DFT results

LuCuO3 (Pbcm), +2.25% shear strain between [010] and [001] by sX-LDA -> calculated electronic band gap 2.53 eV